Calculated properties

monoclinic HfTiN2Br2 [P2/m, no. 10]; HSE06+D3(BJ); mean electron mass: 1.10 m_e
rhombohedral Mg3Hg4S5Se2 [R3m, no. 160]; r²SCAN; mean electron mass: 0.10 m_e